First-principles data

We ran LAK on r²SCAN geometries on a Ga atom (bonded to 4 O; 3.27 Å from the defect) at an O vacancy holding two H (charge 0; as two H on metals; the missing O was bonded to 1 In, 1 Ga and 1 Zn; nearest metals Ga at 1.8 Å, Zn at 2.2 Å, In at 2.3 Å, Zn at 2.8 Å and Ga at 3.6 Å) in a-InGaZnO₄ (remark: such values missed their lab check; a learned potential made the glass; includes a lasting rearrangement of the glass) and found that its quadrupole coupling C_Q of ⁷¹Ga is -5.6 MHz.